{"compound": "clean NiSi(010) surface (indexed in Pnma with b as the shortest axis)", "system": "surface Si atom (bonded to 4 Ni and Si, and to O of the adsorbate; 0.1 Å below the adsorbate-free surface's top heavy atom; one of 2 alike) beside intact adsorbed hexafluoroacetylacetone (enol), surface coverage 0.89 nm⁻²", "method": "r2SCAN+rVV10", "remark": "the thin slab distorts; the surface is metastable, as it has a lower form", "smallest bond length d(Si–Ni) [angstrom]": 2.23, "longest Si-Ni bond distance [angstrom]": 2.41, "d(Si–Si) [angstrom]": 2.48, "Si(surface)-O(adsorbate) bond distance [angstrom]": 1.83}